Q: What does r²SCAN give for the vanadium nickel boride V2Ni21B6 (space group Fm-3m)?
A: The cell volume per atom is 9.5 A^3/atom.

Task: estimate the GGA-PBE result for the rubidium nickel arsenide Rb2NiAs2 (space group Cmcm).
Answer: E_f -0.40 eV per atom

Task: estimate the GGA-PBE result for La2Si2O7 (space group C2/m).
Answer: total magnetic moment per atom 0.00 Bohr magnetons per atom

Task: estimate the r²SCAN result for the lithium radium zirconium sulfide Li2RaZrS4 (space group I-42m).
Answer: total magnetic moment per atom 0.00 Bohr magnetons per atom